Simulation summary

crystal & case & method & remark & result \\
\hline
reaction Ir(hfac)(CO)2* → Ir(CF3C(O)CC(CF3)O)(CO)2* + H* on Ir(111) & hfac: hexafluoroacetylacetonate & harmonic transition-state theory on r2SCAN+rVV10//rev-vdW-DF2 & the same calculation in rev-vdW-DF2 missed its lab check on barriers & log10 k_fwd (s⁻¹) at 200 °C 3.7; log10 k_fwd (s⁻¹) at 300 °C 5.4; log10 k_fwd (s⁻¹) at 400 °C 6.7; log10 of the backward rate constant in site⁻¹ s⁻¹ at 300 °C and unit coverages 2.8; log10 of the probability of reaction per surface impingement from the gas at 300 °C 0.0 \\
the reaction RuO* → Ru* + O* on Ru(0001) & - & harmonic transition-state theory on r2SCAN+rVV10//rev-vdW-DF2 & the same calculation in rev-vdW-DF2 missed its lab check on barriers & log10 k_fwd (s⁻¹) at 200 °C 9.4; log10 k_fwd (s⁻¹) at 300 °C 9.8; log10 k_fwd (s⁻¹) at 400 °C 10.2; log10 of the backward rate constant in site⁻¹ s⁻¹ at 300 °C and unit coverages 4.9 \\
the reaction CoH(PF2)(PF3)2* → CoH(PF3)2* + PF2* on Al/Co-terminated CoAl(110) & - & harmonic transition-state theory on optB88-vdW//rev-vdW-DF2 & the same calculation in rev-vdW-DF2 missed its lab check on barriers; the program warned about an electronic state & log10 k_fwd (s⁻¹) at 200 °C 5.8; log10 k_fwd (s⁻¹) at 300 °C 7.0; log10 k_fwd (s⁻¹) at 400 °C 7.9; log10 of the backward rate constant in site⁻¹ s⁻¹ at 300 °C and unit coverages 7.3 \\
elementary step cyclo[CH(SiI3)CHCHCHCH]_ads → cyclo[CH(SiI2)CHCHCHCH]_ads + I_ads at the Si-terminated TaSi2(10-12) surface & - & harmonic transition-state theory on optB88-vdW//rev-vdW-DF2 & the same calculation in rev-vdW-DF2 missed its lab check on barriers & log10 k_fwd (s⁻¹) at 200 °C 4.2; log10 k_fwd (s⁻¹) at 300 °C 5.7; log10 k_fwd (s⁻¹) at 400 °C 6.8; log10 of the probability of reaction per surface impingement from the gas at 300 °C -1.8 \\
the reaction Rh(EtCp)* → Rh(cyclo[C(CHCH3)CHCHCHCH])* + H* on Rh(211) & - & harmonic transition-state theory on RPBE//rev-vdW-DF2 & - & log10 k_fwd (s⁻¹) at 200 °C 8.1; log10 k_fwd (s⁻¹) at 300 °C 8.9; log10 k_fwd (s⁻¹) at 400 °C 9.6; log10 of the backward rate constant in site⁻¹ s⁻¹ at 300 °C and unit coverages 7.0 \\
the reaction CH3NH* → CH3* + NH* on Si-terminated Mo3Si(110) & - & harmonic transition-state theory on optB88-vdW//rev-vdW-DF2 & the same calculation in rev-vdW-DF2 missed its lab check on barriers & log10 k_fwd (s⁻¹) at 200 °C -6.5; log10 k_fwd (s⁻¹) at 300 °C -3.1; log10 k_fwd (s⁻¹) at 400 °C -0.8; log10 of the backward rate constant in site⁻¹ s⁻¹ at 300 °C and unit coverages -6.9 \\
SiBr2I* dissociation to SiBrI* + Br* over the hexagonal MoSi2(10-11) surface with Si termination & - & harmonic transition-state theory on RPBE//rev-vdW-DF2 & the surface itself rearranges & log10 k_fwd (s⁻¹) at 200 °C 9.6; log10 k_fwd (s⁻¹) at 300 °C 10.2; log10 k_fwd (s⁻¹) at 400 °C 10.5; log10 of the backward rate constant in site⁻¹ s⁻¹ at 300 °C and unit coverages 4.0 \\
W(C2H4)_ads → W_ads + C2H4_ads on tungsten (110) & - & harmonic transition-state theory on rev-vdW-DF2 & this method missed its lab check on barriers & log10 k_fwd (s⁻¹) at 200 °C 8.7; log10 k_fwd (s⁻¹) at 300 °C 9.5; log10 k_fwd (s⁻¹) at 400 °C 10.0; log10 of the backward rate constant in site⁻¹ s⁻¹ at 300 °C and unit coverages 8.1 \\
dissociation of adsorbed Ni(PF3) into Ni* and PF3* on Ni/Si-terminated NiSi(111) & - & harmonic transition-state theory on optB88-vdW//rev-vdW-DF2 & the same calculation in rev-vdW-DF2 missed its lab check on barriers & log10 k_fwd (s⁻¹) at 200 °C 2.4; log10 k_fwd (s⁻¹) at 300 °C 4.2; log10 k_fwd (s⁻¹) at 400 °C 5.4; log10 of the backward rate constant in site⁻¹ s⁻¹ at 300 °C and unit coverages 11.4 \\
reaction TaCp(CO)4* → TaCp(CO)3* + CO* on Al-terminated Al3Ta(110) & - & harmonic transition-state theory on rev-vdW-DF2 & this method missed its lab check on barriers & log10 k_fwd (s⁻¹) at 200 °C 8.8; log10 k_fwd (s⁻¹) at 300 °C 9.3; log10 k_fwd (s⁻¹) at 400 °C 9.6; log10 of the backward rate constant in site⁻¹ s⁻¹ at 300 °C and unit coverages -0.1; log10 of the probability of reaction per surface impingement from the gas at 300 °C -2.0 \\
surface reaction Ta(CH3O)3N(ads) → Ta(CH3O)3(ads) + N(ads) on ε-TaN(10-11) with N termination & - & harmonic transition-state theory on optB88-vdW//rev-vdW-DF2 & the same calculation in rev-vdW-DF2 missed its lab check on barriers; the saddle is mainly another motion than the bond's breaking & log10 k_fwd (s⁻¹) at 200 °C -7.4; log10 k_fwd (s⁻¹) at 300 °C -3.9; log10 k_fwd (s⁻¹) at 400 °C -1.4; log10 of the backward rate constant in site⁻¹ s⁻¹ at 300 °C and unit coverages 2.8 \\
the reaction MoCl3* → MoCl2* + Cl* on Mo/N-terminated β-Mo2N(001) & - & harmonic transition-state theory on RPBE//rev-vdW-DF2 & - & log10 k_fwd (s⁻¹) at 200 °C 12.4; log10 k_fwd (s⁻¹) at 300 °C 12.4; log10 k_fwd (s⁻¹) at 400 °C 12.4; log10 of the backward rate constant in site⁻¹ s⁻¹ at 300 °C and unit coverages 9.3 \\
the reaction CH3CH(CH3)NC(CH3)NC(CH2)CH3* → CH3CH(CH3)NC(CH3)N* + CH3CCH2* on Al-terminated θ-CuAl2(001) & - & harmonic transition-state theory on RPBE//rev-vdW-DF2 & - & log10 k_fwd (s⁻¹) at 200 °C 6.2; log10 k_fwd (s⁻¹) at 300 °C 7.6; log10 k_fwd (s⁻¹) at 400 °C 8.5; log10 of the backward rate constant in site⁻¹ s⁻¹ at 300 °C and unit coverages -7.2 \\
CH3NH_ad → CH3_ad + NH_ad on ZrSi2(021) (Si-term., c < a < b) & - & harmonic transition-state theory on r2SCAN+rVV10//rev-vdW-DF2 & the same calculation in rev-vdW-DF2 missed its lab check on barriers & log10 k_fwd (s⁻¹) at 200 °C -11.8; log10 k_fwd (s⁻¹) at 300 °C -7.3; log10 k_fwd (s⁻¹) at 400 °C -4.2; log10 of the backward rate constant in site⁻¹ s⁻¹ at 300 °C and unit coverages -15.8 \\
surface reaction MoO2Br2_ads → MoOBr2_ads + O_ads on Mo(110) with 10.7 × 10¹⁴ cm⁻² of preadsorbed NH & periodic surface cell of 1.12 square nanometres & harmonic transition-state theory on r2SCAN+rVV10//rev-vdW-DF2 & the same calculation in rev-vdW-DF2 missed its lab check on clean surfaces' barriers; the layer rearranges into a higher form than its reference, and a lower one may exist; no saddle, and the path may rise further; may be too fast, as any rise to the separated fragments isn't counted & log10 k_fwd (s⁻¹) at 200 °C 8.6; log10 k_fwd (s⁻¹) at 300 °C 9.3; log10 k_fwd (s⁻¹) at 400 °C 9.7; log10(reaction probability per collision from the gas) at 300 °C, site blocking by the layer ignored 0.0 \\
surface reaction SiH2I(a) → SiH2(a) + I(a) on the Si termination of TiSi(210) (unit cell axes b < c < a) & - & harmonic transition-state theory on optB88-vdW//rev-vdW-DF2 & the same calculation in rev-vdW-DF2 missed its lab check on barriers; the saddle has no imaginary mode on a rigid slab & log10 k_fwd (s⁻¹) at 200 °C 11.4; log10 k_fwd (s⁻¹) at 300 °C 11.5; log10 k_fwd (s⁻¹) at 400 °C 11.6; log10 of the backward rate constant in site⁻¹ s⁻¹ at 300 °C and unit coverages 11.2 \\